Simulation summary

formula	symmetry	method	result
GaCoOsTi	F-43m	PBEsol	DOS near E_F (about ±0.2 eV) 0.253 states/eV per atom; average Fermi velocity 2.186 10⁵ m/s; VRH shear modulus G 109.6 GPa; Hill-averaged Young's modulus 284.5 GPa; c11 358.3 GPa; c12 173.1 GPa
Re3Nb2	C2/m	rSCAN	DOS near E_F (about ±0.2 eV) 0.722 states/eV per atom